B2GP-PLYP-D3(BJ)//ωB97X-D3(BJ) run on dissociative electron attachment to gas-phase SiCl3(O2CH) yielding Cl⁻ and SiCl2(O2CH) (remark: not checked against measurements) finished: reaction threshold energy from thermochemistry at 0 K = 1.18 eV